First-principles data

- hexagonal Mn3 Mo2 Ni1 [P63/mmc]: DFT (r2SCAN) electric field gradient Vzz at Mo 1.91 ×10²¹ V/m², asymmetry parameter η of the Mo EFG tensor 0.94, size of the Mo NMR quadrupolar coupling CQ 1.01 MHz, highest NQR transition frequency for Mo 0.271 MHz, electric field gradient Vzz at Mn 1.62 ×10²¹ V/m², asymmetry parameter η of the Mn EFG tensor 0.00
- Pt2AgAu [C2/m]: DFT (r2SCAN) electric field gradient Vzz at Ag 4.53 ×10²¹ V/m², asymmetry parameter η of the Ag EFG tensor 0.12